Calculations on an O atom (bonded to 2 In, 1 Ga and 1 Zn at 1.83 to 2.26 Å) in a-InGaZnO₄ obtained at a quenching rate of 3 K ps⁻¹ (pristine structure from quench run 2) with HSE06 on r2SCAN geometries (remark: such values missed their lab check; a learned potential made the glass) yield a nuclear quadrupole coupling constant C_Q of ¹⁷O of 4.03 MHz.

Calculations on an O atom (bonded to 2 Ga and 2 Zn; 3.50 Å from the defect) at an O vacancy (charge +2; the missing O was bonded to 1 In, 1 Ga and 2 Zn; nearest metals Zn at 1.8 Å, In at 2.1 Å, Zn at 2.5 Å, Ga at 2.7 Å and Zn at 3.1 Å) in amorphous oxide with a metal composition of In:Ga:Zn = 2:1:3 with r²SCAN (remark: such values missed their lab check; a learned potential made the glass; includes a lasting rearrangement of the glass) yield a nuclear quadrupole coupling constant C_Q of ¹⁷O of 3.03 MHz and a η (EFG) of 0.82.

Calculations on an O atom (bonded to 4 In; to 3 In without the defect; 3.94 Å from the defect) at an O vacancy holding one H (charge +1; as H on metal; the missing O was bonded to 4 In; nearest metals In at 2.1 Å, In at 2.2 Å, In at 2.3 Å, In at 3.0 Å and Ga at 3.3 Å) in amorphous In-Ga-O with In:Ga = 3:1 with HSE06 on r2SCAN geometries (remark: such values missed their lab check; a learned potential made the glass) yield a nuclear quadrupole coupling constant C_Q of ¹⁷O of 3.40 MHz.

With HSE06 on r2SCAN geometries, we obtain for an O atom (bonded to 2 In and 2 Zn at 1.99 to 2.42 Å) in amorphous In-Zn-O with In:Zn = 1:1 (pristine structure from quench run 2) (remark: such values missed their lab check; a learned potential made the glass) a nuclear quadrupole coupling constant C_Q of ¹⁷O of 2.88 MHz.

With LAK on r2SCAN geometries, we obtain for an O atom (bonded to 3 Ga; 4.00 Å from the defect) at interstitial H (charge -1; as H on metal; nearest metals Ga at 1.6 Å, Ga at 2.4 Å, Ga at 2.6 Å, Ga at 2.9 Å and Ga at 2.9 Å) in amorphous Ga₂O₃ (a-Ga₂O₃) (remark: such values missed their lab check; a learned potential made the glass; the structure isn't a minimum in HSE06; usually not the lowest form at this charge) a nuclear quadrupole coupling constant C_Q of ¹⁷O of 5.84 MHz.

Calculations on an O atom (bonded to 3 In at 2.12 to 2.16 Å) in amorphous In2O3 (defect-free, quenched sample 3) with r2SCAN with semicore states (remark: such values missed their lab check; a learned potential made the glass) yield a nuclear quadrupole coupling constant C_Q of ¹⁷O of 2.72 MHz.

With LAK on r2SCAN geometries, we obtain for an O atom (bonded to 1 In, 1 Ga and 1 Zn; 3.72 Å from the defect) at interstitial H (charge +1; as a hydroxyl; nearest metals In at 2.5 Å, Zn at 2.7 Å, In at 2.8 Å, Ga at 2.9 Å and In at 3.1 Å) in amorphous oxide with a metal composition of In:Ga:Zn = 2:1:2 (remark: such values missed their lab check; a learned potential made the glass) a nuclear quadrupole coupling constant C_Q of ¹⁷O of 4.06 MHz.

With r2SCAN with semicore states, we obtain for an O atom (bonded to 4 Ga at 1.90 to 2.17 Å) in amorphous Ga-Zn-O with Ga:Zn = 5:1 (pristine structure from quench run 1) (remark: such values missed their lab check; a learned potential made the glass) a nuclear quadrupole coupling constant C_Q of ¹⁷O of 2.71 MHz.

With LAK on r2SCAN geometries, we obtain for an O atom (bonded to 1 In, 1 Ga and 1 Zn; 1.62 Å from the defect) at interstitial H (charge -1; as a hydroxyl; nearest metals Zn at 2.3 Å, Zn at 2.3 Å, Ga at 2.5 Å, Ga at 2.8 Å and In at 3.0 Å) in amorphous oxide with a metal composition of In:Ga:Zn = 1:1:2 (remark: such values missed their lab check; a learned potential made the glass; metals trap two of the electrons, and in HSE06 such forms are almost never as stable as charge +1) a nuclear quadrupole coupling constant C_Q of ¹⁷O of 4.34 MHz.

Calculations on an O atom (bonded to 1 In and 2 Ga; 3.78 Å from the defect) at interstitial H (charge +1; as a hydroxyl; nearest metals Ga at 2.4 Å, In at 2.6 Å, Ga at 2.9 Å, In at 3.0 Å and In at 3.2 Å) in amorphous In-Ga oxide (In:Ga = 1:1) with LAK on r2SCAN geometries (remark: such values missed their lab check; a learned potential made the glass) yield a nuclear quadrupole coupling constant C_Q of ¹⁷O of 4.80 MHz.

Calculations on an O atom (bonded to 1 In and 2 Ga; 3.82 Å from the defect) at interstitial H (charge +1; as a hydroxyl; nearest metals Ga at 2.4 Å, Ga at 2.5 Å, Ga at 2.5 Å, Ga at 2.7 Å and In at 3.2 Å) in amorphous oxide with a metal composition of In:Ga:Zn = 1:3:2 with HSE06 on r2SCAN geometries (remark: such values missed their lab check; a learned potential made the glass) yield a nuclear quadrupole coupling constant C_Q of ¹⁷O of 5.32 MHz.

Calculations on an O atom (bonded to 4 In at 2.08 to 2.48 Å) in amorphous oxide with a metal composition of In:Ga:Zn = 10:1:1 (pristine structure from quench run 3) with r2SCAN with semicore states (remark: such values missed their lab check; a learned potential made the glass) yield a nuclear quadrupole coupling constant C_Q of ¹⁷O of -3.06 MHz.

With LAK on r2SCAN geometries, we obtain for an O atom (bonded to 4 In at 2.15 to 2.30 Å) in amorphous oxide with a metal composition of In:Ga:Zn = 3:1:1 (pristine structure from quench run 2) (remark: such values missed their lab check; a learned potential made the glass) a nuclear quadrupole coupling constant C_Q of ¹⁷O of 3.35 MHz.

With LAK on r2SCAN geometries, we obtain for an O atom (bonded to 2 In and 1 Ga; 3.09 Å from the defect) at an O vacancy (charge 0; the missing O was bonded to 1 In and 2 Ga; nearest metals Ga at 1.6 Å, Ga at 1.8 Å, In at 2.2 Å, Ga at 3.2 Å and Ga at 3.5 Å) in amorphous In-Ga-O with In:Ga = 1:2 (remark: such values missed their lab check; a learned potential made the glass) a nuclear quadrupole coupling constant C_Q of ¹⁷O of 4.96 MHz.

With r2SCAN with semicore states, we obtain for an O atom (bonded to 2 In, 1 Ga and 1 Zn at 1.85 to 2.17 Å) in amorphous oxide with a metal composition of In:Ga:Zn = 2:1:1 (pristine structure from quench run 1) (remark: such values missed their lab check; a learned potential made the glass; the sign means little, as η is near 1) a nuclear quadrupole coupling constant C_Q of ¹⁷O of 2.13 MHz.

With LAK on r2SCAN geometries, we obtain for an O atom (bonded to 1 In and 2 Ga; 3.54 Å from the defect) at an O vacancy holding one H (charge -1; as H on metal; the missing O was bonded to 3 In; nearest metals In at 1.4 Å, In at 2.1 Å, In at 2.3 Å, Zn at 2.9 Å and Zn at 3.3 Å) in amorphous oxide with a metal composition of In:Ga:Zn = 4:2:3 (remark: such values missed their lab check; a learned potential made the glass; it may ionize in a larger cell; metals trap two of the electrons, and in HSE06 such forms are almost never as stable as charge +1) a nuclear quadrupole coupling constant C_Q of ¹⁷O of 5.01 MHz.

Calculations on an O atom (bonded to 2 In and 1 Zn at 1.96 to 2.12 Å) in amorphous oxide with a metal composition of In:Ga:Zn = 4:1:1 (pristine structure from quench run 2) with r²SCAN (remark: such values missed their lab check; a learned potential made the glass) yield a nuclear quadrupole coupling constant C_Q of ¹⁷O of 5.90 MHz and a η (EFG) of 0.46.

Calculations on an O atom (bonded to 1 In and 3 Zn at 1.98 to 2.22 Å) in amorphous In-Zn oxide (In:Zn = 1:5) (defect-free, quenched sample 1) with LAK on r2SCAN geometries (remark: such values missed their lab check; a learned potential made the glass) yield a nuclear quadrupole coupling constant C_Q of ¹⁷O of 1.84 MHz.

With HSE06 on r2SCAN geometries, we obtain for an O atom (bonded to 2 In and 1 Zn at 1.90 to 2.08 Å) in amorphous oxide with a metal composition of In:Ga:Zn = 5:1:3 (pristine structure from quench run 3) (remark: such values missed their lab check; a learned potential made the glass) a nuclear quadrupole coupling constant C_Q of ¹⁷O of 3.57 MHz.

Calculations on an O atom (bonded to 4 Zn; 3.92 Å from the defect) at interstitial H (charge +1; as a hydroxyl; nearest metals Zn at 2.3 Å, Zn at 2.3 Å, Zn at 2.5 Å, Zn at 2.5 Å and In at 2.6 Å) in amorphous In-Zn oxide (In:Zn = 1:3) with LAK on r2SCAN geometries (remark: such values missed their lab check; a learned potential made the glass) yield a nuclear quadrupole coupling constant C_Q of ¹⁷O of 3.91 MHz.

With r²SCAN, we obtain for an O atom (bonded to 1 Ga and 3 Zn at 1.84 to 2.04 Å) in amorphous In-Ga-Zn oxide (In:Ga:Zn = 1:3:6) (defect-free, quenched sample 1) (remark: such values missed their lab check; a learned potential made the glass) a nuclear quadrupole coupling constant C_Q of ¹⁷O of -2.25 MHz and a η (EFG) of 0.06.

Calculations on an O atom (bonded to 1 In, 1 Ga and 1 Zn; 3.82 Å from the defect) at interstitial H (charge -1; as H on metal; nearest metals Ga at 1.6 Å, In at 2.5 Å, Zn at 3.3 Å, Zn at 3.3 Å and In at 3.3 Å) in amorphous In-Ga-Zn oxide (In:Ga:Zn = 2:2:1) with r²SCAN (remark: such values missed their lab check; a learned potential made the glass; usually not the lowest form at this charge) yield a nuclear quadrupole coupling constant C_Q of ¹⁷O of 4.51 MHz and a η (EFG) of 0.25.

With HSE06 on r2SCAN geometries, we obtain for an O atom (bonded to 4 In; 3.02 Å from the defect) at an O vacancy holding one H (charge -1; as H on metal; the missing O was bonded to 1 In and 3 Zn; nearest metals In at 1.9 Å, Zn at 1.9 Å, Zn at 2.3 Å, Zn at 2.4 Å and Zn at 3.6 Å) in amorphous In-Zn-O with In:Zn = 1:2 (remark: such values missed their lab check; a learned potential made the glass; it may ionize in a larger cell; metals trap two of the electrons, and in HSE06 such forms are almost never as stable as charge +1) a nuclear quadrupole coupling constant C_Q of ¹⁷O of 2.24 MHz.

With r²SCAN, we obtain for an O atom (bonded to 1 In and 2 Ga; 3.75 Å from the defect) at interstitial H (charge -1; as H on metal; nearest metals Zn at 1.6 Å, Ga at 1.9 Å, Zn at 2.3 Å, Ga at 2.8 Å and Ga at 3.0 Å) in amorphous oxide with a metal composition of In:Ga:Zn = 2:3:1 (remark: such values missed their lab check; a learned potential made the glass; usually not the lowest form at this charge) a nuclear quadrupole coupling constant C_Q of ¹⁷O of 6.22 MHz and a η (EFG) of 0.29.